Calculated properties

crystal; symmetry; method; result
Zr6MnAl2; P-62m; DFT-r2SCAN; "ω_p 2.41 eV; Fermi velocity v_F (rms) 2.26 ×10⁵ m/s; λ × ρ_0 20.9 ×10⁻¹⁶ Ω m²; minimum plasma frequency 1.86 eV; plasma frequency along the direction where it is highest 3.23 eV; electrical resistivity times electron mean free path (ρ·λ) for transport along the best axis 13.2 ×10⁻¹⁶ Ω m²"
InCu2Y3; P4/mmm, tetragonal; DFT-r2SCAN; "ω_p 4.00 eV; Fermi velocity v_F (rms) 4.74 ×10⁵ m/s; λ × ρ_0 15.1 ×10⁻¹⁶ Ω m²; minimum plasma frequency 3.71 eV; plasma frequency along the direction where it is highest 4.14 eV; electrical resistivity times electron mean free path (ρ·λ) for transport along the best axis 14.4 ×10⁻¹⁶ Ω m²"
TiMnTe4; P2/m, monoclinic; r2SCAN+rVV10; "ω_p 3.05 eV; Fermi velocity v_F (rms) 4.80 ×10⁵ m/s; λ × ρ_0 27.1 ×10⁻¹⁶ Ω m²; minimum plasma frequency 2.03 eV; plasma frequency along the direction where it is highest 3.51 eV; electrical resistivity times electron mean free path (ρ·λ) for transport along the best axis 20.8 ×10⁻¹⁶ Ω m²"
AlNb3B8; P6/mmm, hexagonal; DFT-r2SCAN; "ω_p 5.80 eV; Fermi velocity v_F (rms) 6.79 ×10⁵ m/s; λ × ρ_0 10.5 ×10⁻¹⁶ Ω m²; minimum plasma frequency 4.75 eV; plasma frequency along the direction where it is highest 6.26 eV; electrical resistivity times electron mean free path (ρ·λ) for transport along the best axis 8.87 ×10⁻¹⁶ Ω m²"
Zn3Cr2Ti4C3; C2/c, monoclinic; DFT-r2SCAN; "ω_p 1.50 eV; Fermi velocity v_F (rms) 1.68 ×10⁵ m/s; λ × ρ_0 43.2 ×10⁻¹⁶ Ω m²; minimum plasma frequency 0.96 eV; plasma frequency along the direction where it is highest 1.71 eV; electrical resistivity times electron mean free path (ρ·λ) for transport along the best axis 36.2 ×10⁻¹⁶ Ω m²"
Zr6Hf3Sc; C2/m, monoclinic; DFT-r2SCAN; "ω_p 1.98 eV; Fermi velocity v_F (rms) 1.96 ×10⁵ m/s; λ × ρ_0 26.9 ×10⁻¹⁶ Ω m²; minimum plasma frequency 1.54 eV; plasma frequency along the direction where it is highest 2.54 eV; electrical resistivity times electron mean free path (ρ·λ) for transport along the best axis 18.5 ×10⁻¹⁶ Ω m²"
ordered LaGa1.5Al2.5; Ibam, orthorhombic; DFT-r2SCAN; "ω_p 4.22 eV; Fermi velocity v_F (rms) 5.27 ×10⁵ m/s; λ × ρ_0 16.0 ×10⁻¹⁶ Ω m²; minimum plasma frequency 3.90 eV; plasma frequency along the direction where it is highest 4.64 eV; electrical resistivity times electron mean free path (ρ·λ) for transport along the best axis 12.4 ×10⁻¹⁶ Ω m²"
Ag6Ga8Sn; R-3; DFT-r2SCAN; "ω_p 5.52 eV; Fermi velocity v_F (rms) 7.77 ×10⁵ m/s; λ × ρ_0 13.7 ×10⁻¹⁶ Ω m²; minimum plasma frequency 4.02 eV; plasma frequency along the direction where it is highest 6.13 eV; electrical resistivity times electron mean free path (ρ·λ) for transport along the best axis 11.7 ×10⁻¹⁶ Ω m²"
TiV2As3; Pmc21; DFT-r2SCAN; "ω_p 1.18 eV; Fermi velocity v_F (rms) 1.75 ×10⁵ m/s; λ × ρ_0 69.8 ×10⁻¹⁶ Ω m²; minimum plasma frequency 0.44 eV; plasma frequency along the direction where it is highest 1.56 eV; electrical resistivity times electron mean free path (ρ·λ) for transport along the best axis 42.1 ×10⁻¹⁶ Ω m²"
MnRhP; Pnma; DFT-r2SCAN; "ω_p 2.92 eV; Fermi velocity v_F (rms) 3.49 ×10⁵ m/s; λ × ρ_0 23.2 ×10⁻¹⁶ Ω m²; minimum plasma frequency 2.67 eV; plasma frequency along the direction where it is highest 3.29 eV; electrical resistivity times electron mean free path (ρ·λ) for transport along the best axis 17.8 ×10⁻¹⁶ Ω m²"
AuYSrSi3; Fmmm, orthorhombic; DFT-r2SCAN; "ω_p 3.22 eV; Fermi velocity v_F (rms) 4.95 ×10⁵ m/s; λ × ρ_0 24.2 ×10⁻¹⁶ Ω m²; minimum plasma frequency 2.89 eV; plasma frequency along the direction where it is highest 3.58 eV; electrical resistivity times electron mean free path (ρ·λ) for transport along the best axis 20.5 ×10⁻¹⁶ Ω m²"
MoGa4; Im-3m; DFT-r2SCAN; "ω_p 0.90 eV; Fermi velocity v_F (rms) 3.82 ×10⁵ m/s; λ × ρ_0 245 ×10⁻¹⁶ Ω m²"
Mg3Rh2Pt; P-3m1; DFT-r2SCAN; "ω_p 5.96 eV; Fermi velocity v_F (rms) 7.45 ×10⁵ m/s; λ × ρ_0 10.9 ×10⁻¹⁶ Ω m²; minimum plasma frequency 5.63 eV; plasma frequency along the direction where it is highest 6.12 eV; electrical resistivity times electron mean free path (ρ·λ) for transport along the best axis 10.4 ×10⁻¹⁶ Ω m²"
Pt3PdCa2Si4; P-4m2, tetragonal; DFT-r2SCAN; "ω_p 4.72 eV; Fermi velocity v_F (rms) 6.01 ×10⁵ m/s; λ × ρ_0 13.8 ×10⁻¹⁶ Ω m²; minimum plasma frequency 2.33 eV; plasma frequency along the direction where it is highest 5.54 eV; electrical resistivity times electron mean free path (ρ·λ) for transport along the best axis 10.0 ×10⁻¹⁶ Ω m²"
NiPtSb; P21/m; DFT-r2SCAN; "ω_p 5.39 eV; Fermi velocity v_F (rms) 7.29 ×10⁵ m/s; λ × ρ_0 13.0 ×10⁻¹⁶ Ω m²; minimum plasma frequency 4.61 eV; plasma frequency along the direction where it is highest 6.24 eV; electrical resistivity times electron mean free path (ρ·λ) for transport along the best axis 9.86 ×10⁻¹⁶ Ω m²"
AlBa3Sb2O9; P-3m1, trigonal; DFT-r2SCAN; "ω_p 2.58 eV; Fermi velocity v_F (rms) 7.61 ×10⁵ m/s; λ × ρ_0 56.3 ×10⁻¹⁶ Ω m²; minimum plasma frequency 1.19 eV; plasma frequency along the direction where it is highest 3.04 eV; electrical resistivity times electron mean free path (ρ·λ) for transport along the best axis 40.5 ×10⁻¹⁶ Ω m²"
AlCo2ScY; Imm2, orthorhombic; DFT-r2SCAN; "ω_p 2.20 eV; Fermi velocity v_F (rms) 2.03 ×10⁵ m/s; λ × ρ_0 22.8 ×10⁻¹⁶ Ω m²; minimum plasma frequency 1.73 eV; plasma frequency along the direction where it is highest 2.59 eV; electrical resistivity times electron mean free path (ρ·λ) for transport along the best axis 18.0 ×10⁻¹⁶ Ω m²"
Ir9CrNb2; P4/mmm, tetragonal; DFT-r2SCAN; "ω_p 4.94 eV; Fermi velocity v_F (rms) 5.12 ×10⁵ m/s; λ × ρ_0 11.6 ×10⁻¹⁶ Ω m²; minimum plasma frequency 4.31 eV; plasma frequency along the direction where it is highest 5.22 eV; electrical resistivity times electron mean free path (ρ·λ) for transport along the best axis 10.5 ×10⁻¹⁶ Ω m²"
In2ZnPt9; P4/mmm, tetragonal; DFT-r2SCAN; "ω_p 4.90 eV; Fermi velocity v_F (rms) 4.41 ×10⁵ m/s; λ × ρ_0 10.1 ×10⁻¹⁶ Ω m²; minimum plasma frequency 4.28 eV; plasma frequency along the direction where it is highest 5.19 eV; electrical resistivity times electron mean free path (ρ·λ) for transport along the best axis 8.92 ×10⁻¹⁶ Ω m²"
Ga2Ag2Sr; I4/mmm, tetragonal; DFT-r2SCAN; "ω_p 6.24 eV; Fermi velocity v_F (rms) 8.53 ×10⁵ m/s; λ × ρ_0 11.3 ×10⁻¹⁶ Ω m²; minimum plasma frequency 4.56 eV; plasma frequency along the direction where it is highest 6.92 eV; electrical resistivity times electron mean free path (ρ·λ) for transport along the best axis 9.29 ×10⁻¹⁶ Ω m²"
AlMn6Ge; Pm-3, cubic; DFT-r2SCAN; "ω_p 2.14 eV; Fermi velocity v_F (rms) 2.20 ×10⁵ m/s; λ × ρ_0 25.5 ×10⁻¹⁶ Ω m²"
Y6CuAu5; Cmmm; DFT-r2SCAN; "ω_p 4.58 eV; Fermi velocity v_F (rms) 5.92 ×10⁵ m/s; λ × ρ_0 14.8 ×10⁻¹⁶ Ω m²; minimum plasma frequency 4.51 eV; plasma frequency along the direction where it is highest 4.63 eV; electrical resistivity times electron mean free path (ρ·λ) for transport along the best axis 14.5 ×10⁻¹⁶ Ω m²"
Ba2HfVS6; Fm-3m; DFT-r2SCAN; "ω_p 1.93 eV; Fermi velocity v_F (rms) 2.28 ×10⁵ m/s; λ × ρ_0 32.7 ×10⁻¹⁶ Ω m²; charge-current spin polarization P_j 97 %"
Ga3Y3Si2; Cmcm, orthorhombic; DFT-r2SCAN; "ω_p 2.90 eV; Fermi velocity v_F (rms) 3.88 ×10⁵ m/s; λ × ρ_0 24.4 ×10⁻¹⁶ Ω m²; minimum plasma frequency 2.81 eV; plasma frequency along the direction where it is highest 3.07 eV; electrical resistivity times electron mean free path (ρ·λ) for transport along the best axis 21.3 ×10⁻¹⁶ Ω m²"